Simulation summary

[r²SCAN+rVV10] RhSnS (rhodium tin sulfide) (P21/c), (11-1) surface plane (remark: may be polar): surface energy γ = 1.38 J/m²